Computed values

When diffusion of N along the Σ9 (114)[1-10] symmetric tilt grain boundary of fcc Rh is calculated with r2SCAN (remark: this method missed its lab check), the energy of substitutional N relative to the lowest-energy N configuration there is 1.46 eV and the energy of N in the interstitial position above its ground-state configuration there is 0.00 eV.